DFT results

Formula; Space group; System; Functional; Remark; Ionization potential [eV]; expt.
AgCd3Cl8; C2/m; (20-1) surface; r2SCAN+rVV10; -; 7.52; -
trigonal CaCdSeS(11-20); No. 156; -; r2SCAN; -; 5.35; -
monoclinic Pb2CdTeO6(100); No. 15; -; r2SCAN; -; 5.54; -
Li5ReN4; Pmmn; (011) surface; r2SCAN+rVV10; -; 4.51; -
rhombohedral AlSbO3(0001); No. 148; -; r2SCAN+rVV10; -; 5.40; -
BaCu2SnSe4; Ama2; (100) surface; r2SCAN+rVV10; -; 3.74; -
PdNb2O6; C2/c; (100) surface; r2SCAN+U; -; 5.75; -
orthorhombic CoPSe(001); No. 61; without spin polarization; r2SCAN+rVV10; -; 5.09; -
K2W2O7; P21/c; (010) surface; r2SCAN; -; 5.86; -
spinel ZnGa2O4(100); No. 227; -; r2SCAN; -; 6.34; -
stannite-type Cu2CdSiTe4(001); -; -; r2SCAN+rVV10; -; 4.81; -
rhombohedral ZnInAsTe(11-20); No. 160; -; r2SCAN; -; 5.26; -
cubic ZnSc2O4(100); No. 227; -; r2SCAN+rVV10; -; 5.73; -
monoclinic ZrSnO4(11-1); No. 13; -; r2SCAN; -; 7.20; -
cinnabar-type HgSe(10-10); -; -; r2SCAN+rVV10; -; 5.68; HgSe (F-43m): ionisation energy = 5.8 eV (photoelectric threshold)
trigonal NiAs2O6(0001); No. 162; -; r2SCAN; -; 6.57; -
CdZnGe2P4; I-4; (100) surface; r2SCAN; -; 5.20; -
tetragonal BaMnPF(101); No. 129; -; r2SCAN; -; 3.89; -
cubic NiHfF6(01-12); No. 225; -; r2SCAN; -; 8.11; -
monoclinic Sc2Sn2O7(111); No. 14; -; r2SCAN; -; 6.75; -
cubic MgHg3Te4(100); No. 215; -; r2SCAN; -; 5.51; -
rhombohedral Sr2Zr7O16(11-23); No. 148; -; r2SCAN; -; 6.53; -
monoclinic ScTa(PO4)2(SO4); No. 9; (010) surface plane; r2SCAN; -; 8.13; -
Ga3AsTeSe2; Cm; (010) surface; r2SCAN+rVV10; -; 5.69; -
rhombohedral Ba2BiIrO6(100); No. 148; -; r2SCAN; -; 3.05; -
AgZnGaTe3; Cm; (010) surface; r2SCAN; -; 5.33; -
orthorhombic BaHo2NiO5(013); No. 71; -; r2SCAN+U; 4f levels left out; 4.43; -
NiAs-type MgTe(11-24); No. 194; -; r2SCAN; -; 5.28; -
monoclinic AgFeMo2O8(010); No. 13; -; r2SCAN+U; -; 7.80; -
monoclinic Sr3Ga3N5(100); No. 15; -; r2SCAN; -; 2.34; -
KAgHfTe3; P21/m; (10-1) surface; r2SCAN; -; 2.92; -
monoclinic InGaSnO5(10-2); No. 10; -; r2SCAN; -; 7.42; -